DFT results

Formula  System  Method  Remark  ⁶⁹Ga quadrupole coupling constant [MHz]  ηQ  Voronoi atomic spin population ρ [electrons]  s-orbital spin population in the atom's PAW sphere [electrons]  p-orbital spin population in the atom's PAW sphere [electrons]  Nd↑ − Nd↓ in the atom's PAW sphere [electrons]
wurtzite gallium nitride  Be_Ga–Fe_Ga pair, charge 0, spin 3, about C1 symmetry, nucleus: Ga with 4 N at 1.93 to 1.95 Å, 3.16 Å from the atom with the most spin  HSE06  a state with opposed spins is lower; not HSE06's ground state  13.3  0.23  0.003  -0.004  -0.005  0.011